Task: estimate the DFT-r2SCAN result for Y diffusion via vacancies in copper dialuminide in I4/mcm (occupying the Al lattice site, associated with a missing Al atom).
Answer: m_Y at the TS 0 Bohr magnetons, V$_{rel}$ (saddle point) 9.9 Å^3, closest Y-Cu contact in the saddle-point configuration 2.87 Å and closest Y-Al contact in the saddle-point configuration 2.92 Å